With MACE-MPA-0 (machine-learned potential), we obtain for ordered RbSe₀.₇₅S₀.₂₅ in P3m1, trigonal an elastic stiffness constant C44 of 8.28 GPa, an isotropic Poisson ratio (VRH) of 0.275, a polycrystalline longitudinal elastic wave velocity vl of 2.805 km s⁻¹, a polycrystalline transverse sound velocity of 1.563 km s⁻¹ and a Debye temperature from elastic constants of 152.8 K.
Calculations on TaNiCu₂ in P4/mmm, tetragonal with PET-OMat-S (machine-learned potential) yield an elastic stiffness constant C44 of 114.2 GPa, an isotropic Poisson ratio (VRH) of 0.402, a polycrystalline longitudinal elastic wave velocity vl of 4.354 km s⁻¹, a polycrystalline transverse sound velocity of 1.762 km s⁻¹ and a Debye temperature from elastic constants of 251.8 K.
Calculations on LiZrIrSi in F-43m with PBEsol yield an elastic stiffness constant C44 of 104.3 GPa, an isotropic Poisson ratio (VRH) of 0.297, a polycrystalline longitudinal elastic wave velocity vl of 5.538 km s⁻¹, a polycrystalline transverse sound velocity of 2.978 km s⁻¹ and a Debye temperature from elastic constants of 405.4 K.
Calculations on Mg₃BN₃ in P4/mmm, tetragonal with PET-OMAD-S (machine-learned potential) yield an elastic stiffness constant C44 of 38.60 GPa, an isotropic Poisson ratio (VRH) of 0.282, a polycrystalline longitudinal elastic wave velocity vl of 8.530 km s⁻¹, a polycrystalline transverse sound velocity of 4.698 km s⁻¹ and a Debye temperature from elastic constants of 707.6 K.
With SevenNet-l3i5 (machine-learned potential), we obtain for YSc₃In₄ in I4/mmm, tetragonal an elastic stiffness constant C44 of 26.85 GPa, an isotropic Poisson ratio (VRH) of 0.341, a polycrystalline longitudinal elastic wave velocity vl of 4.002 km s⁻¹, a polycrystalline transverse sound velocity of 1.967 km s⁻¹ and a Debye temperature from elastic constants of 229.0 K.
With HSE06, we obtain for ScPdAuSn in F-43m, cubic an elastic stiffness constant C44 of 58.36 GPa and an isotropic Poisson ratio (VRH) of 0.418.
With SevenNet-l3i5+D3(BJ) (machine-learned potential), we obtain for SrSnSO₆ in P312, trigonal an elastic stiffness constant C44 of 42.15 GPa, an isotropic Poisson ratio (VRH) of 0.309, a polycrystalline longitudinal elastic wave velocity vl of 6.013 km s⁻¹, a polycrystalline transverse sound velocity of 3.163 km s⁻¹ and a Debye temperature from elastic constants of 447.6 K.
With PET-OMat-S (machine-learned potential), we obtain for ZrPt₂Ag in P4/mmm, tetragonal an elastic stiffness constant C44 of 57.44 GPa and an isotropic Poisson ratio (VRH) of 0.353.
With PBEsol, we obtain for LiRhIn₂ in Fm-3m, cubic an elastic stiffness constant C44 of 72.36 GPa, an isotropic Poisson ratio (VRH) of 0.322, a polycrystalline longitudinal elastic wave velocity vl of 4.355 km s⁻¹, a polycrystalline transverse sound velocity of 2.232 km s⁻¹ and a Debye temperature from elastic constants of 291.8 K.
Calculations on CsBe4P2As in P4/mmm with PET-MAD-S 1.6 (machine-learned potential) yield an elastic stiffness constant C44 of 33.62 GPa, an isotropic Poisson ratio (VRH) of 0.193, a polycrystalline longitudinal elastic wave velocity vl of 5.446 km s⁻¹, a polycrystalline transverse sound velocity of 3.358 km s⁻¹ and a Debye temperature from elastic constants of 423.1 K.
Calculations on ordered HgS₀.₈Te₀.₂ in I-4m2, tetragonal with Stillinger-Weber (force field) yield an elastic stiffness constant C44 of 25.74 GPa, an isotropic Poisson ratio (VRH) of 0.352, a polycrystalline longitudinal elastic wave velocity vl of 3.352 km s⁻¹, a polycrystalline transverse sound velocity of 1.601 km s⁻¹ and a Debye temperature from elastic constants of 179.6 K.
With MACE-MPA-0 (machine-learned potential), we obtain for ordered TiZrGe₀.₅Si₀.₅ in P4mm, tetragonal an elastic stiffness constant C44 of 56.54 GPa and an isotropic Poisson ratio (VRH) of 0.305.
Calculations on CaMg₂P₂ in P-3m1, trigonal with PET-OMat-S (machine-learned potential) yield an elastic stiffness constant C44 of 43.42 GPa, an isotropic Poisson ratio (VRH) of 0.212, a polycrystalline longitudinal elastic wave velocity vl of 6.934 km s⁻¹, a polycrystalline transverse sound velocity of 4.194 km s⁻¹ and a Debye temperature from elastic constants of 494.1 K.
With SevenNet-l3i5 (machine-learned potential), we obtain for Ta₄TiN₅ in P-6m2, hexagonal an elastic stiffness constant C44 of 155.8 GPa, an isotropic Poisson ratio (VRH) of 0.259, a polycrystalline longitudinal elastic wave velocity vl of 6.551 km s⁻¹, a polycrystalline transverse sound velocity of 3.738 km s⁻¹ and a Debye temperature from elastic constants of 560.0 K.
With MACE-MPA-0 (machine-learned potential), we obtain for HfRuVSi₂ in I-4m2, tetragonal an elastic stiffness constant C44 of 69.90 GPa, an isotropic Poisson ratio (VRH) of 0.375, a polycrystalline longitudinal elastic wave velocity vl of 5.437 km s⁻¹, a polycrystalline transverse sound velocity of 2.429 km s⁻¹ and a Debye temperature from elastic constants of 329.2 K.
Calculations on Mg2Ni3As in R-3m with SevenNet-0 (machine-learned potential) yield an elastic stiffness constant C44 of 39.08 GPa, an isotropic Poisson ratio (VRH) of 0.333, a polycrystalline longitudinal elastic wave velocity vl of 5.331 km s⁻¹, a polycrystalline transverse sound velocity of 2.669 km s⁻¹ and a Debye temperature from elastic constants of 371.5 K.
Calculations on ordered SnS₀.₂₅Te₀.₇₅ in R-3m, rhombohedral with LDA yield an elastic stiffness constant C44 of 53.07 GPa, an isotropic Poisson ratio (VRH) of 0.240, a polycrystalline longitudinal elastic wave velocity vl of 3.857 km s⁻¹, a polycrystalline transverse sound velocity of 2.255 km s⁻¹ and a Debye temperature from elastic constants of 243.9 K.
With PET-OMAD-S (machine-learned potential), we obtain for Pb₃SeTe₂ in P-3m1, trigonal an elastic stiffness constant C44 of 40.18 GPa, an isotropic Poisson ratio (VRH) of 0.296, a polycrystalline longitudinal elastic wave velocity vl of 2.888 km s⁻¹, a polycrystalline transverse sound velocity of 1.554 km s⁻¹ and a Debye temperature from elastic constants of 163.2 K.
With PET-OMat-S (machine-learned potential), we obtain for Ta₃AuZn₂ in P4/mmm, tetragonal an elastic stiffness constant C44 of 112.2 GPa, an isotropic Poisson ratio (VRH) of 0.320, a polycrystalline longitudinal elastic wave velocity vl of 4.152 km s⁻¹, a polycrystalline transverse sound velocity of 2.136 km s⁻¹ and a Debye temperature from elastic constants of 279.3 K.
Calculations on CaMg₂NSb in P4/mmm, tetragonal with PET-OMAD-S (machine-learned potential) yield an elastic stiffness constant C44 of 54.14 GPa, an isotropic Poisson ratio (VRH) of 0.181, a polycrystalline longitudinal elastic wave velocity vl of 6.048 km s⁻¹, a polycrystalline transverse sound velocity of 3.773 km s⁻¹ and a Debye temperature from elastic constants of 470.0 K.
With GFN1-xTB (tight binding), we obtain for ordered In₀.₈Ga₀.₂P in R3m, rhombohedral an elastic stiffness constant C44 of 24.82 GPa, an isotropic Poisson ratio (VRH) of 0.324, a theoretical Vickers hardness (Hv, empirical model) of 4.179 GPa, a polycrystalline longitudinal elastic wave velocity vl of 4.888 km s⁻¹, a polycrystalline transverse sound velocity of 2.497 km s⁻¹ and a Debye temperature from elastic constants of 282.6 K.
With PET-OMat-S (machine-learned potential), we obtain for TlGa2Al3As6 in P3m1 an elastic stiffness constant C44 of 24.58 GPa, an isotropic Poisson ratio (VRH) of 0.274, a polycrystalline longitudinal elastic wave velocity vl of 4.556 km s⁻¹, a polycrystalline transverse sound velocity of 2.543 km s⁻¹ and a Debye temperature from elastic constants of 288.8 K.
With PBEsol, we obtain for ordered In₀.₈Al₀.₂Sb in R3m, rhombohedral an elastic stiffness constant C44 of 19.40 GPa, an isotropic Poisson ratio (VRH) of 0.289, a theoretical Vickers hardness (Hv, empirical model) of 3.289 GPa, a polycrystalline longitudinal elastic wave velocity vl of 3.678 km s⁻¹, a polycrystalline transverse sound velocity of 2.003 km s⁻¹ and a Debye temperature from elastic constants of 206.4 K.
Calculations on K₃Ag₃P₂ in R-3m, rhombohedral with MACE-MPA-0 (machine-learned potential) yield an elastic stiffness constant C44 of 8.63 GPa, an isotropic Poisson ratio (VRH) of 0.346, a polycrystalline longitudinal elastic wave velocity vl of 3.006 km s⁻¹, a polycrystalline transverse sound velocity of 1.459 km s⁻¹ and a Debye temperature from elastic constants of 162.2 K.
With PET-OMat-S (machine-learned potential), we obtain for W₂Cu₃Zn in P4/mmm, tetragonal an elastic stiffness constant C44 of 115.6 GPa, an isotropic Poisson ratio (VRH) of 0.331, a polycrystalline longitudinal elastic wave velocity vl of 4.571 km s⁻¹, a polycrystalline transverse sound velocity of 2.299 km s⁻¹ and a Debye temperature from elastic constants of 321.4 K.
With PET-OMat-S (machine-learned potential), we obtain for Cu₂MgSiTe₄ in I-42m, tetragonal an elastic stiffness constant C44 of 28.21 GPa, an isotropic Poisson ratio (VRH) of 0.321, a polycrystalline longitudinal elastic wave velocity vl of 3.831 km s⁻¹, a polycrystalline transverse sound velocity of 1.968 km s⁻¹ and a Debye temperature from elastic constants of 215.2 K.
Calculations on KNa₂P in Fm-3m, cubic with HSE06 yield an elastic stiffness constant C44 of 16.94 GPa, an isotropic Poisson ratio (VRH) of 0.255, a polycrystalline longitudinal elastic wave velocity vl of 4.782 km s⁻¹, a polycrystalline transverse sound velocity of 2.743 km s⁻¹ and a Debye temperature from elastic constants of 317.9 K.
With PET-OMat-S (machine-learned potential), we obtain for CuAg in P-3m1 an elastic stiffness constant C44 of 27.40 GPa, an isotropic Poisson ratio (VRH) of 0.372, a polycrystalline longitudinal elastic wave velocity vl of 3.946 km s⁻¹, a polycrystalline transverse sound velocity of 1.782 km s⁻¹ and a Debye temperature from elastic constants of 242.5 K.
With PET-OMAD-S (machine-learned potential), we obtain for Li₂HgSiSe₄ in I-42m, tetragonal an elastic stiffness constant C44 of 12.78 GPa, an isotropic Poisson ratio (VRH) of 0.331, a polycrystalline longitudinal elastic wave velocity vl of 3.303 km s⁻¹, a polycrystalline transverse sound velocity of 1.661 km s⁻¹ and a Debye temperature from elastic constants of 193.6 K.
With MACE-MPA-0 (machine-learned potential), we obtain for LaCu₃Si in P4mm, tetragonal an elastic stiffness constant C44 of 48.67 GPa, an isotropic Poisson ratio (VRH) of 0.298, a polycrystalline longitudinal elastic wave velocity vl of 4.577 km s⁻¹, a polycrystalline transverse sound velocity of 2.453 km s⁻¹ and a Debye temperature from elastic constants of 314.9 K.
With MACE-MPA-0 (machine-learned potential), we obtain for MnPt₈ in I4/mmm, tetragonal an elastic stiffness constant C44 of 91.06 GPa, an isotropic Poisson ratio (VRH) of 0.370, a polycrystalline longitudinal elastic wave velocity vl of 4.159 km s⁻¹, a polycrystalline transverse sound velocity of 1.889 km s⁻¹ and a Debye temperature from elastic constants of 254.7 K.
Calculations on Mg2Zn3S4Se in I-4m2 with MACE-MPA-0+D3(BJ) (machine-learned potential) yield an elastic stiffness constant C44 of 27.30 GPa, an isotropic Poisson ratio (VRH) of 0.352, a polycrystalline longitudinal elastic wave velocity vl of 5.217 km s⁻¹, a polycrystalline transverse sound velocity of 2.493 km s⁻¹ and a Debye temperature from elastic constants of 300.9 K.